K2FeRuO6 (R-3m) by GAM => net spin moment 0.41 μ_B/atom
Fe2C (Pbcm), (010) surface, 4.9 Å film by hybrid DFT (HSE06) => net spin moment 1.59 μ_B/atom